When atomic N adsorbed on bare NiSi(010), in the setting Pnma, whose b is the shortest axis (surface concentration 0.89E14 cm-2) is calculated with RPA@PBEsol//r2SCAN+rVV10 (remark: not checked against measurements; the thin slab distorts; the surface is metastable, as it has a lower form), the adsorption energy E_ads (negative = exothermic) is -5.62 eV.

When an adlayer of cymene on Ru(10-11) (1.59 nm² cell, cymene: p-cymene) is calculated with r2SCAN+rVV10//rev-vdW-DF2 (remark: not checked against measurements; a forced packing, past saturation), the E_ads per adsorbate at 2.5 nm⁻² (average, negative = bound) is -2.20 eV.

We ran LC-ωPBE-D3(BJ)/SMD//B3LYP-D4 on the aqueous cleavage of the Si-N bond of Si(NHSiH3)2F-NHSiH3 (a cluster model of silicon nitride) by HF (3 further explicit waters, etchant at 1 mol/L, associative path) (remark: this method missed its lab check; ωB97M-V's Si-N barriers are far below those from measured etch rates) and found that its Gibbs free energy barrier at 25 °C (largest rise from the reactants or any preceding minimum) is 52.4 kJ mol⁻¹ and its log10 of the reaction rate per bond in 1/s from the Eyring equation at 25 °C with 1 M etchant is 3.6.

When the gas-phase dissociative ionization e⁻ + InCl2(NSi2H6) → InCl(NSi2H6)⁺ + Cl + 2 e⁻ is calculated with B2GP-PLYP-D3(BJ)//ωB97X-D3(BJ) (remark: not checked against measurements), the minimum energy thermochemically required for the reaction at 0 K is 11.11 eV.

When interstitial F in amorphous InGaZnO4 (cooled at 270 K/ps) (at a site where it rests at charge -1 as a fluoride ion, with F bonded to Ga at 2.02 Å, In at 2.32 Å, Fermi level at the conduction band minimum, against ½F2) is calculated with HISS (remark: a learned potential made the glass; not checked against measurements; one site in one model), the formation energy of the defect in the -1 charge state is -3.48 eV.

When HfI4 adsorbed on a full inhibitor layer of acetic acid (bound by AcOH + OH* → C2H3O2* + H2O; 3.4 per nm²), less one molecule per cell, on amorphous SiO2 with 4.1×10¹⁴ OH/cm² (cell footprint 1.45 nm²) is calculated with optB88-vdW//r2SCAN+rVV10 (remark: not checked against measurements; one patch of a glass that a learned potential made; the slab has a lower form), the molecular ΔE_ads (negative for binding) is -1.37 eV.

When a short-circuited TiN(111)/Hf0.5Zr0.5O2(001)/TiN(111) capacitor with a polar Pca2_1 film and Ti-terminated electrodes (8 cation planes thick, ordered alloy, at +2% biaxial strain, rock-salt TiN strained to fit the film, abrupt single-domain model, polarization counted from cubic fluorite) is calculated with PBEsol with a finer k-mesh on r2SCAN+rVV10 geometries (remark: the same calculation in HSE06 missed its lab check; a band edge is near the Fermi level in r2SCAN+rVV10, so carriers may spill into the film), the φ_Bn at the interface where P points from the electrode into the film is 0.63 eV, the electron barrier height for polarization directed toward the interface is 0.27 eV, the hole barrier height for polarization directed away from the interface is 3.41 eV and the p-type Schottky barrier with polarisation pointing towards the interface is 3.76 eV.

When reacted GeCl2 (split into Ge (on Cu) and 2 × Cl (on Cu)) on clean (111) surface of copper (areal coverage of 1.14 per square nanometer) is calculated with r2SCAN on r2SCAN+rVV10 geometries (remark: other products may be lower), the work function Φ of the adsorbate/substrate system is 5.04 eV.

We ran DFT-HSE06 on C in an interstitial position (C_i) in m-hafnium dioxide (charge +1, spin 1/2, about C1 symmetry, nucleus: Hf with 7 O at 2.03 to 2.22 Å, 3.0 Å from the atom with the most spin) (remark: the isotropic part lacks core polarization) and found that its principal component of A(¹⁷⁷Hf) with the smallest absolute value is 31.4 MHz, its ¹⁷⁷Hf HFC principal value A_ii (second largest in magnitude) is 31.9 MHz and its hafnium-177 hyperfine interaction tensor eigenvalue farthest from zero is 37.8 MHz.

When an O atom (neighbours Ga at 1.89 Å (which has 5 O), Ga at 1.90 Å (3 O), In at 2.16 Å (6 O), Zn at 2.32 Å (5 O); 3.0 Å from the defect) at an O vacancy holding one H (charge 0; as H on metal; the missing O was bonded to 1 Ga and 2 Zn; nearest metals Ga at 1.7 Å, Zn at 1.8 Å, Zn at 2.2 Å, Zn at 2.6 Å and Ga at 3.2 Å) in amorphous mixed oxide of indium, gallium and zinc in the atomic proportions 1:3:6 is calculated with LAK on r2SCAN geometries (remark: a learned potential made the glass; this form is never the stable one in HSE06), the integrated s spin density within the atom's PAW sphere is 0.004 electrons and the α minus β p-electron population in the atom's PAW sphere is 0.034 electrons.

When SnCl3(OH)⁻(g) → SnCl2(OH)(g) + Cl⁻(g) is calculated with ωB97M-V//ωB97X-D3(BJ) (remark: not checked against measurements), the D(0 K) is 2.27 eV.

We ran PBE0-D3(BJ) on gaseous Si3H8 and found that its d_Si-H (central atom-ligand bond) is 1.489 Å, its Si-Si distance (centre to ligand) is 2.338 Å and its partial charge on the central Si from IAO population analysis is 0.15 e.

We ran r2SCAN+rVV10 on a freestanding (101)-oriented tetragonal Hf0.5Zr0.5O2 (P42/nmc) thin film with a thickness of 5 cation layers (Miller indices referred to a 3.6 × 3.6 × 5.2 Å cell, alternating Hf and Zr planes, 2 O replaced by NH per 45 Å² cell on each surface) (remark: the same calculation in HSE06 missed its lab check; sensitive to the arrangement of H; the k-mesh can miss a band edge) and found that its bulk-based ionization potential (IP) of the surface with higher E_vac is 6.71 eV and its ionization energy from the bulk VBM at the surface with the lower vacuum level is 6.67 eV.

When tetragonal ZrO2:Si (P42/nmc, Si at 6.25% of cations) (in-plane lattice fixed to the polar phase's (111) plane at -1% biaxial strain, most stable orientation of this phase, one Zr30Si2O64 special quasirandom structure) is calculated with DFT-PBEsol (remark: the same calculation in r2SCAN+rVV10 missed its lab check), the energy referenced to the polar Pca21 film is -41.3 meV per formula unit.

When an I atom (bonded to 2 Ni and Al of the surface; one of 3 alike) of reacted SiI4 (split into Si (on Al and Ni) and 4 × I (on Al and Ni)) on clean (110)-oriented NiAl surface (areal coverage of 1.08 per square nanometer) is calculated with r2SCAN on r2SCAN+rVV10 geometries (remark: other products may be lower), the ground-state Bader charge of I is -0.43 e, the q_Bader(I) with the core hole (hole charge included) is -0.05 e, the Bader electrons gained by the adsorbate upon core-hole creation (overestimates the charge transfer) is 0.71 and the spread of initial-state I 3d5/2 binding-energy shifts over like sites (maximum minus minimum) is 0.10 eV.

We ran rev-vdW-DF2//r2SCAN+rVV10 on the reaction [C4H9S]* + HfCl4 → Cl* + [C4H9S]HfCl3 at a full inhibitor layer of butanethiol (bound by BuSH + OH* → C4H9S* + H2O; 5.6 per nm²), less one molecule per cell, on native copper oxide modeled as Cu2O(100) with 5.6 bridging OH nm⁻² (cell footprint 1.43 nm²) (remark: not checked against measurements) and found that its overall energy change of reaction from isolated reactants to isolated products is 1.27 eV.

When interstitial O at the coincidence interface of tetragonal MoSi2(110) with N-terminated wurtzite AlN(000-1) (one solute atom per 0.71 nm², matched at 4:9 surface cells, rotated by 0.1°, AlN strained by -2.8% and -3.1%) is calculated with DFT-PBEsol (remark: not checked against measurements; an idealized interface, with no sites tried inside the AlN), the E_seg at the most stable site, relative to a bulk MoSi2 interstitial site (negative = bound) is -4.19 eV.

When SiMe3(OEt) adsorbed on 4H-SiC(0001), with one OH on each top Si atom (coverage 1.02 per nm², intact) is calculated with ωB97M-V//r2SCAN+rVV10 (remark: not checked against measurements; an idealized termination), the adsorption energy E_ads (negative = exothermic) is -0.64 eV.

When the H–H complex (H_i–H_i) in monoclinic zirconium oxide (charge +1, spin 1/2, about C1 symmetry, nucleus: Zr with 7 O at 2.07 to 2.27 Å, 3.25 Å from the atom with the most spin) is calculated with r2SCAN on HSE06 geometries (remark: this charge is never the stable one), the atomic spin population (Voronoi partitioning) is 0.139 electrons.

We ran r2SCAN+rVV10//rev-vdW-DF2 on the reaction H2* + Cl* → HCl* + H* on Al/Ir-terminated IrAl(110) (remark: the same calculation in rev-vdW-DF2 missed its lab check; only an estimate, as no saddle converged) and found that its E_a relative to separately adsorbed reactants is 1.35 eV.

When a bilayer of WSSe (Se-W-S from the bottom) on MoSSe (Se-Mo-S from the bottom) in AbA BcB stacking (sites lettered from the bottom, anions in capitals, strained to a common lattice) is calculated with rev-vdW-DF2 (remark: not checked against measurements), the valence band edge E_v relative to the vacuum above the top surface is -5.972 eV and the conduction band minimum relative to the top vacuum level is -5.250 eV.

When Heusler Rh2CuSn ((110)-oriented single crystal, current in the (110) plane at 90° to [1-10], completely diffuse boundary scattering at the surfaces) is calculated with r2SCAN + a Boltzmann size-effect model (remark: not checked against measurements; its bulk resistivity comes from a calculation that missed its lab check), the 295 K resistivity of a square nanowire, 5 nm × 5 nm cross-section is 37.3 μΩ cm, the 295 K resistivity of a square nanowire, 10 nm × 10 nm cross-section is 21.8 μΩ cm and the 295 K resistivity of a square nanowire, 20 nm × 20 nm cross-section is 13.5 μΩ cm.

When one impact of a neutral 25 eV Ar atom on initially bare Si(100), with buckled dimers (p(2×2)), after adding 13.5 F per nm² (incident along the normal, on a line that passes 0.72 Å from F 1.0 Å above the top and 1.81 Å from Si 0.2 Å below the top, slab at 0 K, depths below the host's highest atom, negative above it) is calculated with r2SCAN molecular dynamics (remark: one trajectory, not a mean), the increase in potential energy at t = 1.2 fs is -0.01 eV, the increase in potential energy at t = 7.1 fs is 0.11 eV, the increase in potential energy at t = 13.1 fs is 1.53 eV, the increase in potential energy at t = 19.6 fs is 7.65 eV, the increase in potential energy at t = 21.1 fs is 8.69 eV and the increase in potential energy at t = 30.2 fs is 5.74 eV.

When the loss of H⁺ from [Ru(NO3)(H2O)5]⁺ to give [Ru(NO3)(OH)(H2O)4] in water (ligand, in any protonation state: nitrate) is calculated with PBE0-D3(BJ)/SMD//B3LYP-D4 with 12 explicit outer waters (remark: the same calculation in ωB97M-V/SMD missed its lab check; the method's mean absolute error on like measurements is 2.2 log units), the pKa value at 25 °C is 8.8.